Simulation summary

r2SCAN meta-GGA predicts that germania (space group #205) has an E_f of -1.58 eV/atom. As measured, GeO2 (phase not stated) has a formation enthalpy of -580 kJ/mol (298 K).

r2SCAN+rVV10 gives SrSn2 (space group #63) an E_f of -0.47 eV/atom.

r2SCAN+rVV10 predicts that BaHSBr (space group #8) has an E_f of -1.60 eV/atom.

r2SCAN meta-GGA gives Na3TbTl4 (space group #160) an E_f of -0.20 eV/atom.

r2SCAN meta-GGA gives BaCl3 (space group #11) an E_f of -2.00 eV/atom.

r2SCAN+rVV10 gives Rb2AgSbCl6 (space group #87) an E_f of -1.53 eV/atom.

r2SCAN+rVV10 gives Cs2SrBr4 (space group #139) an E_f of -2.19 eV/atom.

r2SCAN meta-GGA predicts that Lu4SnCN2 (space group #156) has an E_f of -1.33 eV/atom.

r2SCAN+rVV10 gives BaIn2Po4 (space group I422) an E_f of -0.75 eV/atom.

r2SCAN+D4 gives LaYO2I2 (space group #99) an E_f of -3.05 eV/atom.

r2SCAN meta-GGA predicts that YNi2ScO6 (space group #146) has an E_f of -2.42 eV/atom.

r2SCAN meta-GGA predicts that LiPd2H2 (space group #164) has an E_f of -0.31 eV/atom.